NiF3 in Pm-3m, on the lattice of TiF3
functional: DFT-PBEsol
lowest Γ-point phonon frequency excluding acoustic modes (imaginary reported as negative): 127.9 cm^-1

BaCF in C2/m, +2.4% biaxial strain in the (001) plane
functional: PET-MAD-S 1.6 (machine-learned potential)
E_strained − E_unstrained: 6.002 meV atom⁻¹
mean biaxial stress (tension positive): 1.760 GPa

In2Ga3Sb5 in I-4m2
functional: DFT-r2SCAN
volume per atom: 31.3 Å3/atom

Ni3Sb in Pm-3m
functional: OFR2
N(E) within ~0.2 eV of EF: 0.893 states/eV per atom
average Fermi velocity: 2.726 10⁵ m/s

Ni2In3 in P-3m1, +1% biaxial strain in the (11-20) plane
functional: DFT-PBEsol
remark: without LO-TO splitting
highest optical phonon frequency at Γ: 203 cm^-1

La2CuC in Immm
functional: optB88-vdW
N(E) within ~0.2 eV of EF: 0.863 states/eV per atom
average Fermi velocity: 3.002 10⁵ m/s

AgCuAl2Se4 in I-42m
functional: PET-OMAD-S (machine-learned potential)
remark: without LO-TO splitting
highest optical phonon frequency at Γ: 374 cm^-1

Ta3Nb5AlGaGe2 in P1
functional: vdW-DF2
heat of formation: -0.16 eV/atom

ScPdZn in Cmcm
functional: DFT (LDA)
N(E) within ~0.2 eV of EF: 0.566 states/eV per atom

Pt2Ag3Au3 in Fmmm
functional: PET-OMAD-S (machine-learned potential)
K0: 163 GPa

In4AlN5 in R3m
functional: PET-OMat-S (machine-learned potential)
volume per atom: 15.0 Å3/atom

MgGa2 in C2/c
functional: DFT-HSE06
remark: doubtful: it includes the strain energy of another functional's geometry
heat of formation: -0.06 eV/atom
observed: MgGa2 (phase not stated): formation enthalpy -27.72 kJ/mol, or -0.09575 eV/atom (derived from measured fusion and liquid mixing enthalpies, fusion and mixing calorimetry)

Mn4Pt4BiSb3 in P-43m
functional: DFT-HSE06
N(E) within ~0.4 eV of EF: 0.297 states/eV per atom
spin polarisation in the vicinity of the Fermi level: 25.85 %
maximum atom-resolved spin moment: 4.435 Bohr magnetons

InGaSbP in P4/nmm
functional: DFT-PBEsol
lowest Γ-point phonon frequency excluding acoustic modes (imaginary reported as negative): 30.17 cm^-1

Ti4Pt4In2BiSb in I-4, +4.5% uniaxial strain along [110]
functional: PET-OMAD-S (machine-learned potential)
volume per atom: 20.2 Å3/atom

TiAg2 in P6/mmm
functional: DFT-PBEsol
N(E) within ~0.2 eV of EF: 0.817 states/eV per atom
average Fermi velocity: 3.904 10⁵ m/s
modulus of rigidity (Hill average): 43.12 GPa
Young's modulus (Voigt–Reuss–Hill average): 116.6 GPa
elastic stiffness c11: 216.9 GPa
elastic stiffness c12: 120.7 GPa

Be2SbN3 in Cmc21, at 10 GPa
functional: PET-MAD-S 1.6+D3(BJ) (machine-learned potential)
volume per atom: 9.1 Å3/atom

Ba2TcH7 in Cm, +6.75% shear strain between [001] and [010]
functional: DFT-PBEsol
E_strained − E_unstrained: 1.495 meV atom⁻¹
stress in shear: 0.514 GPa

Li2TiF6 in P-31m
functional: G0W0+BSE
binding energy of the lowest Q = 0 exciton: 3.277 eV
lowest optically allowed excitonic transition energy: 7.137 eV
refractive index at λ = 589 nm from the Bethe–Salpeter equation: 1.554

CuGa2S3Br in Cm
functional: DFT-PBEsol
CBM effective mass: 0.21 m_0

BaLaZn2Ga2 in P-3m1
functional: HSE03
N(E) within ~0.2 eV of EF: 0.351 states/eV per atom

SnSi2 in P3m1, +2.4% biaxial strain in the (0001) plane
functional: DFT-r2SCAN
strain along the (0001) plane normal: -0.971 %

Ga2O3 in R-3
functional: DFT-r2SCAN
lowest Γ-point phonon frequency excluding acoustic modes (imaginary reported as negative): 135.0 cm^-1
average electronic part of the relative permittivity: 3.855
long-wavelength refractive index n∞ averaged over polarisation directions: 1.963
observed: Ga2O3 (β, C2/m): electronic permittivity 3.6, refractive index 1.95 (at 589 nm)

Y5Co4Cu in P4/mmm
functional: PET-OMat-S (machine-learned potential)
K0: 82 GPa